Computed values

crystal; symmetry; system; theory; remark; result
orthorhombic Sr₃LaTaAl₃O₁₂; Amm2, No. 38; Vac_Sr⁰ defect (site 1 of 2), pure-element reservoirs, 40-atom supercell; PBEsol; -; energy of formation 8.82 eV
LaAu2ZnAl; -; (100) film, about 8 Å thick, with Ga for the outermost Al; PBEsol; -; electron work function 3.77 eV
orthorhombic Mg₂In₄AlZnSn₄; I222, No. 23; -; r2SCAN; -; V/N 24.8 A^3/atom
hexagonal Y₂AuCuSi₂; P-6m2, No. 187; Pt_Cu defect, 1 in every 4 substituted; SOGGA; -; substitution energy E_sub -1.54 eV
cubic ScAuCuGa; F-43m, No. 216; (110) face, film thickness 11.2 Å; r2SCAN+SOC; -; electron work function 4.08 eV
EuGe2-type barium silicide; -; Na_Ba defect, doped with 11.1% sodium; PBEsol; -; near-Fermi-level density of states (DOS, window half-width ≈ 0.4 eV) 0.352 states/eV per atom
Sr3ScTi2O9; P-3m1; neutral Ti vacancy, 30-atom cell, from the pure elements; r2SCAN; -; energy of formation 18.16 eV
tetragonal Ir₃Ni; P4/mmm, No. 123; (110) face, film thickness 5.7 Å; r2SCAN+rVV10; -; near-Fermi-level density of states (DOS, window half-width ≈ 0.2 eV) 1.261 states/eV per atom
hexagonal Lu₅Rh₃; P6₃/mcm, No. 193; Rh_Lu⁰ defect (8-fold site), Rh-rich environment, 32 atoms per supercell; HSE06; doubtful: it includes the strain energy of another functional's geometry; energy of formation -1.89 eV
rhombohedral In₂TeSe; R-3m, No. 166; -; LDA; doubtful: it includes the strain energy of another functional's geometry; E_f -0.39 eV atom⁻¹
monoclinic Ta₄Ru; C2/m, No. 12; -; MACE-MPA-0 (machine-learned potential); -; V/N 17.1 A^3/atom
trigonal Cd₁₁InHg₄Zn₈S₂₄; P3m1, No. 156; -; vdW-DF2; doubtful: the moment doesn't fit the electron count, so bands are partly filled on this k-mesh; "calculated widest DOS gap near the Fermi level E_F 0.358 eV; calculated energy of the lowest unoccupied state relative to the highest occupied state 0.000 eV"